Computed values

Formula, Space group, System, Functional, Remark, Result, experimental value
HfZrWMo₃, R3m, "under biaxial strain of +3% in the (0001) plane, other dimensions fixed", optB86b-vdW, -, D(E) averaged from about 0.2 eV below to about 0.2 eV above EF 0.538 states/eV per atom, -
IrMoO₅, Amm2, -, DFT (PBE), -, lattice constant a 3.784 Å; b-axis length 3.944 Å; unit-cell parameter c 12.47 Å; ρ_calc 6.568 g/cc; ⟨dNN⟩ 1.897 Å; minimum first-shell distance around O 1.783 Å, -
Cd₅HgTe₆, C2/m, -, PW91, doubtful, D(E) averaged from about 0.4 eV below to about 0.4 eV above EF 0.214 states/eV per atom, -
LuGaAl₂O₆, R3, -1.2% (101̄0) biaxial strain, DFT (PBE), -, electron band mass 0.36 m_0, -
TiSeS, P3m1, -, r²SCAN+D3(BJ), doubtful, D(E) averaged from about 0.2 eV below to about 0.2 eV above EF 0.136 states/eV per atom, -
Ta3Mo3C4, P3m1, -0.8% biaxial strain in the (0001) plane, DFT (PBE), -, volume 12.2 Å³/atom, -
Ta₂W₃CN₄, P6̄m2, -, TPSS, -, D(E) averaged from about 0.2 eV below to about 0.2 eV above EF 0.394 states/eV per atom, -
HfTaN₂, P4/mmm, -, DFT (PBE), -, ρ_calc 14.36 g/cc; ⟨dNN⟩ 2.237 Å; lattice constant a 3.164 Å; unit-cell parameter c 4.475 Å; mean bond length between the Ta site and its 6 nearest neighbours 2.237 Å, -
Cd₂SSe, Pmn2₁, in the unit cell of Sn₂SSe, rVV10, -, min. optical phonon freq. at Γ (imag. as negative) 13.30 cm^-1, -
Pb2SSe, R-3m, "+1.5% biaxial strain in the (0001) plane, other dimensions held", PW91, -, strain energy Es 4.200 meV per atom; average in-plane stress (σxx + σyy)/2 (tensile > 0) 1.596 GPa, -
In5GaSb6, C2/m, -, r2SCAN meta-GGA, -, minimum first-shell distance around Sb 2.881 Å; largest Sb–ligand distance in the first coordination shell 3.098 Å, -
c-BN, -, "under biaxial strain of +2% in the (001) plane, other dimensions fixed", DFT (PBE), -, min. optical phonon freq. at Γ (imag. as negative) 971.3 cm^-1; average high-frequency dielectric constant 4.652, "unstrained BN (zincblende, F-43m): electronic permittivity = 4.46 (300 K)"